Computed values

When randomly distributed substitutional V on Rh sites in metallic rhodium (Rh) in Fm-3m (12.0 per 100 lattice sites, atoms at rest, averaged over directions) is calculated with LDA + Kubo-Greenwood on PBEsol geometries, the residual resistivity ρ_0 is 28.8 micro-ohm cm and the concentration-normalised residual resistivity of the defects is 2.4 μΩ cm per % of sites.